Zr4YS8 in R-3m; r2SCAN; mean Bader basin volume (Y): 14.6 Å³; mean Bader basin volume (Zr): 12.9 Å³; mean Bader basin volume (S): 28.5 Å³
Zn4Cu2Hf3 in C2/m; r2SCAN; states at Fermi level with spin-orbit coupling: 0.75 per eV per atom; cohesive energy with spin-orbit coupling: 3.74 eV/atom
HgRb2TeS in P21/m; HSE06; calculated least direct gap: 1.74 eV; calculated band gap with spin-orbit coupling: 1.71 eV; calculated least direct gap with spin-orbit coupling: 1.71 eV
Li2PbO3 (lithium metaplumbate) in C2/c; HSE06; calculated least direct gap: 2.48 eV; calculated band gap with spin-orbit coupling: 2.28 eV; calculated least direct gap with spin-orbit coupling: 2.48 eV
In5Ag2Ba in Immm; r2SCAN; electrons per atom (filled shells, Ba 5p): 6.0; band centre from the Fermi level (filled shells, Ba 5p): -14.14 eV; electrons per atom (filled shells, Ag 4d): 9.8; band centre from the Fermi level (filled shells, Ag 4d): -5.42 eV; electrons per atom (filled shells, In 5s): 1.3; band centre from the Fermi level (filled shells, In 5s): -5.37 eV
RuRh2Au in P4/mmm; r2SCAN; calculated band gap: 0.0 eV
V3Ti2NaO12 in R-3c; r2SCAN; hole mass (in the ab plane): 1.8 m_e; hole mass (along c): 5.0 m_e
Co2LaB2N in I4/mmm; r2SCAN; reflectance (450 nm): 51 %; reflectance (550 nm): 51 %; reflectance (633 nm): 53 %; reflectance (650 nm): 54 %
MgNi5Zn4 in P4/mmm; r2SCAN; wavelength (dip in reflectance): 390 nm; reflectance (dip in reflectance): 30 %
V2AlC (vanadium aluminum carbide) in R-3m; r2SCAN; resistivity times mean free path along worst axis: 25.3 ×10⁻¹⁶ Ω m²
Sn2In3IrSc3 in P-62m; r2SCAN; energy of formation: -0.6 eV per atom
AlGaZnTe2Se2 in P1; r2SCAN+rVV10; electron density of states mass: 0.48 m_e; effective density of conduction states at 300 K: 8.4e+18 per cm³; distance to the next conduction band: 0.57 eV; hole mass: 0.52 m_e; hole density of states mass: 1.3 m_e; effective density of valence states at 300 K: 3.9e+19 per cm³